We ran r2SCAN on HfZr2Se4 (space group C2/m) and found that its imaginary part of the interband dielectric function at 3 eV is 6.7 and its imaginary part of the interband dielectric function at 5 eV is 7.5. When VFePt₆ (space group P4/mmm, tetragonal) is calculated with r2SCAN, the imaginary part of the interband dielectric function at 3 eV is 22 and the imaginary part of the interband dielectric function at 5 eV is 6.0. We ran r2SCAN on PdAu₅Ga₄ (space group C2/m, monoclinic) and found that its imaginary part of the interband dielectric function at 0.5 eV is 105, its imaginary part of the interband dielectric function at 0.75 eV is 75, its imaginary part of the interband dielectric function at 1 eV is 40, its imaginary part of the interband dielectric function at 1.25 eV is 26, its imaginary part of the interband dielectric function at 1.5 eV is 22 and its imaginary part of the interband dielectric function at 2 eV is 14. We ran r2SCAN on CaRh₆Si₄ (space group P6̄m2, hexagonal) and found that its imaginary part of the interband dielectric function at 3 eV is 13 and its imaginary part of the interband dielectric function at 5 eV is 7.4.